Computed values

When a surface Mo atom (bonded to 10 Mo, and to 2 F and N of the adsorbate; 0.1 Å above the adsorbate-free surface's top heavy atom) beside reacted NF3 (split into N (on Mo) and 3 × F (on Mo)) on bare Mo(110) (coverage 0.89 per nm²) is calculated with RPBE ΔSCF on r2SCAN+rVV10 geometries (remark: its lab check passed, but had no case like this; other products may be lower), the Mo 3d5/2 BE (vs. EF, one-point calibration to experiment) is 228.10 eV and the ΔEB(Mo 3d5/2) relative to the substrate line is 0.21 eV.